Computed values

Calculations on tricarbonyl(2,3-dimethylbutadiene)ruthenium adsorbed on a full inhibitor layer of acetic acid (bound by AcOH + NH2* → C2H3O2* + NH3; 4.3 per nm²) on amorphous Si3N4 with 4.3 NH2 and 4.3 NH per nm² (1.16 nm² cell) with rev-vdW-DF2//r²SCAN+rVV10 (remark: not checked against measurements; one patch of a glass that a learned potential made; the slab has a lower form) yield a molecular adsorption energy (negative if bound) of -0.61 eV. Calculations on HfI4 adsorbed on a full inhibitor layer of ethanol (bound by EtOH + OH* → C2H5O* + H2O; 5.9 per nm²), less one molecule per cell, on amorphous HfO2 with 6.7 OH per nm² (1.19 nm² cell) with r²SCAN+rVV10 (remark: not checked against measurements; one patch of a glass that a learned potential made) yield a molecular adsorption energy (negative if bound) of -0.77 eV.